Formula; Case; Functional; Remark; E_seg,min (from a bulk W interstitial site, negative if bound) [eV]
boron at the Σ11 (113)[1-10] symmetric tilt boundary of body-centered cubic W; 1.00 nm² per solute atom; DFT (r2SCAN); this method missed its lab check; -4.48